First-principles data

* ReCl4 in Cmce: r²SCAN+rVV10 formation enthalpy -0.8 eV per atom